Simulation summary

| Compound | Symmetry | Case | Functional | Remark | Result | expt. |
|---|---|---|---|---|---|---|
| TaNbV2O10 | Pm | - | GLLB-SC | - | directionally averaged hole effective mass (harmonic mean) 4.768 m_0 | - |
| AgTlTe | Pnma | - | optB88-vdW | - | formation enthalpy -0.21 eV/atom | formation enthalpy -63.6 kJ/mol (298 K, EMF) |
| KLi3GeO4 | P-1, No. 2 | (001) plane strained biaxially by -1% | GGA-PBEsol | - | volume 11.0 Å³ per atom | - |
| TiSi | Cmmm, No. 65 | - | GGA-PBE | - | unit cell dimension a 3.641 Å; b-axis length 4.220 Å; cell length c 3.802 Å; theoretical density 4.318 g/cm³; nearest-neighbor distance averaged over all atoms 2.632 Å; minimum first-shell distance around Si 2.632 Å | TiSi (FeB type, Pnma): density 4.34 g/cm³ |
| spinel ZnGa2O4 | Fd-3m, No. 227 | - | GGA-PBEsol | - | low-frequency dielectric constant 11.1 | static permittivity 9.8 (spinel, ceramic) |
| MoWO6 | P4/mmm | +1.5% biaxial strain in the (001) plane | DFT-LDA | - | strain-induced change in total energy 12.77 meV atom⁻¹; average of the two in-plane principal stresses (tension taken as positive) 9.731 GPa | - |
| MnGeO3 | R3c, No. 161 | - | GGA-PBEsol | not the ground state | largest on-site spin moment 4.327 Bohr magnetons | MnGeO3 (orthopyroxene (enstatite type), Pbca): ordered moment 4.04 μB (for Mn, 4.2 K, second Mn sublattice, neutron diffraction) |
| In2AlN3 | P-3m1, No. 164 | pressurized to 8 GPa | GGA-PBEsol | - | calculated Eg (direct) 1.422 eV | - |
| In2As2AlP5 | R3m | - | GFN1-xTB (tight binding) | - | C44 26.67 GPa; Hill-averaged Poisson ratio 0.341; longitudinal wave velocity of the polycrystalline aggregate 4.107 km/s; polycrystalline shear wave velocity 2.015 km/s; Debye temperature (elastic) 240.6 K | - |
| SiSbAsO7 | P63, No. 173 | (11-20) plane strained biaxially by +1.6% | HSE06@PBE | - | calculated band-gap energy 3.69 eV | - |
| Y2CdS4 | Fd-3m, No. 227 | pressurized to 1.5 GPa | DFT-LDA | - | volume 23.4 Å³ per atom | - |
| NbWV2Se8 | Imm2, No. 44 | - | r²SCAN | - | density of states within about 0.4 eV of the Fermi energy 0.607 states/eV per atom | - |
| TaSi5C3Ge3 | Pm, No. 6 | - | GGA-PBEsol | - | Ta-site bond distance averaged over the first neighbor shell 2.156 Å | - |
| SnGeSi2O8 | Immm | +2% uniaxial strain along [100], other dimensions held | r²SCAN | - | nearest-neighbor distance averaged over all atoms 1.833 Å; minimum first-shell distance around Ge 1.882 Å; longest Ge–X distance (X = first-shell neighbor) 1.997 Å | - |
| BiNbBr8 | C2/m | -1.5% biaxial strain in the (001) plane | DFT-LDA | - | calculated Eg (direct) 0.620 eV | - |
| HfTaNbTiO8 | Cmm2, No. 35 | - | BLYP | - | net spin moment 0.13 Bohr magnetons per atom | - |
| LuScO3 | R3m | +3% uniaxial strain along [0001] | SCAN | - | calculated Eg (direct) 3.966 eV | - |
| CO2 | P6222, No. 180 | - | DFT-LDA | - | formation enthalpy -0.97 eV/atom | - |
| RuNi2Ga | Fm-3m, No. 225 | - | GGA-PBE | - | volume 12.6 Å³ per atom | - |
| Mo4Te3 | R-3m, No. 166 | (0001) plane strained biaxially by +1.6% | GGA-PBE | - | εzz (z normal to the (0001) plane) -0.678 % | - |
| PbCaTi2O6 | I-42m, No. 121 | - | GGA-PBE | doubtful | conduction-band effective mass 2.67 m_0 | - |
| Ta2MoOs | Fm-3m, No. 225 | biaxially strained by +3% in the (001) plane, cell otherwise fixed | SevenNet-l3i5 (machine-learned potential) | - | lowest q = 0 optical phonon frequency ν_opt (minus sign if imaginary) 69.42 1/cm | - |
| GdFe4Al8 | I4/mmm, No. 139 | (001) plane strained biaxially by -2.4% | GGA-PBEsol | - | unit cell dimension a 8.430 Å; cell length c 5.016 Å; theoretical density 5.558 g/cm³; nearest-neighbor distance averaged over all atoms 2.526 Å; minimum first-shell distance around Al 2.464 Å; longest Al–X distance (X = first-shell neighbor) 3.155 Å | unstrained GdFe4Al8 (ThMn12 type, I4/mmm): a = 8.75, c = 5.01 Å (X-ray diffraction) |
| Sr2ZrHfO6 | P4/mmm, No. 123 | - | PW91 | doubtful: it includes the strain energy of another functional's geometry | formation enthalpy -3.47 eV/atom | - |